According to HSE06, Ti-on-Ga substitutional defect near the amorphous Al2O3/amorphous InGa3Zn2O8 heterointerface (0.4 Å into the amorphous InGa3Zn2O8 from interface 1, at a site bonded to 4 O) (remark: one site in one model; shallow levels aren't counted) has an only stable charge state within the gap of amorphous InGa3Zn2O8 of 1 e.